First-principles data

Ba₃Ni(CN)₃ [P6₃/m] / r2SCAN / principal component of the electric field gradient at the barium site: 11.5 ×10²¹ V/m² / (Vxx − Vyy)/Vzz at the Ba site: 0.63 / magnitude of e²qQ/h at the Ba site: 65.8 MHz / max. NQR freq. (Ba): 35.0 MHz / principal component of the electric field gradient at the nickel site: 2.33 ×10²¹ V/m² / (Vxx − Vyy)/Vzz at the Ni site: 0.00
AgSnSbSe₃ [P2₁/m] / r2SCAN+rVV10 / principal component of the electric field gradient at the silver site: -3.82 ×10²¹ V/m² / (Vxx − Vyy)/Vzz at the Ag site: 0.64 / principal component of the electric field gradient at the tin site: 8.06 ×10²¹ V/m² / (Vxx − Vyy)/Vzz at the Sn site: 0.03 / principal component of the electric field gradient at the antimony site: -7.06 ×10²¹ V/m² / (Vxx − Vyy)/Vzz at the Sb site: 0.21
NaCdScF6 [P42nm] / r2SCAN / principal component of the electric field gradient at the scandium site: 1.97 ×10²¹ V/m² / (Vxx − Vyy)/Vzz at the Sc site: 0.72 / magnitude of e²qQ/h at the Sc site: 10.5 MHz / max. NQR freq. (Sc): 2.12 MHz
Ag₂HgSnTeSe₃ [Cm] / r2SCAN+rVV10 / principal component of the electric field gradient at the silver site: -4.63 ×10²¹ V/m² / (Vxx − Vyy)/Vzz at the Ag site: 0.55 / principal component of the electric field gradient at the tin site: -1.42 ×10²¹ V/m² / (Vxx − Vyy)/Vzz at the Sn site: 0.28 / principal component of the electric field gradient at the tellurium site: -40.9 ×10²¹ V/m² / (Vxx − Vyy)/Vzz at the Te site: 0.84